Computed values

PBE+D3(BJ) gives Mo2Se8TaW (space group P3m1, No. 156) (biaxially strained by -2% in the (0001) plane) a density of states within about 0.4 eV of the Fermi level of 0.224 states/eV per atom, an energy relative to the unstrained cell of 11.84 meV/atom and a mean in-plane stress, positive in tension of -4.718 GPa.
WC gives PdNi2 (space group Immm) (-0.75% uniaxial strain along [001]) a net moment of 0.59 μB per atom.
GLLB-SC predicts that a two-dimensional crystal of S4SnZr (+1% in-plane biaxial strain) has a calculated band gap of 1.27 eV.
PBE+D3(BJ) gives a two-dimensional crystal of BiSbTe3 an electron affinity of 4.23 eV.
GW (G0W0 from PBE) predicts that Al2GaP3 (space group P3m1, No. 156) has a calculated smallest direct gap of 2.774 eV.
LDA predicts that FeMnNiPt (space group Pmmm, No. 47) (ε_[100] = +3%, uniaxial) has a calculated band gap of 0.00 eV.
GGA-PBE predicts that ferroelectric lithium metatantalate (biaxially strained by +1% in the (0001) plane) has a lattice constant a of 5.245 Å, a lattice constant c of 13.85 Å, a density of 7.124 g/cm³, a mean distance to the nearest neighbour of 1.965 Å, a shortest distance from Li to its first shell of neighbours of 2.096 Å and a longest distance from Li to its first shell of neighbours of 2.325 Å. Experiment gives unstrained LiTaO3 (R3c) a = 5.143, c = 13.756 Å (single crystal) and a density of 7450 kg/m³ (single crystal, trigonal 3m).
RPBE predicts that AgMn3Ni2P3 (space group Amm2, No. 38) has a density of states within about 0.2 eV of the Fermi level of 0.638 states/eV per atom, a spin polarisation near the Fermi level of -26.59 % and a largest spin moment on one atom of 2.417 μB.